Computed values

crystal; space group; case; theory; calculated band gap [eV]; lab value
ordered In0.5Al0.5P; P-4m2, no. 115; -; SCAN; 1.90; In0.5Al0.5P (alloy, F-43m): smallest direct gap = 2.61 eV (film, 6e+17 carriers per cm³, p-type cladding layer in laser structure, photoreflectance)
beta-gallium(II) sulfide; P63/mmc, no. 194; +1% biaxial strain in the (0001) plane; HSE06@PBE; 2.17; unstrained GaS (P63/mmc): band gap = 2.5 eV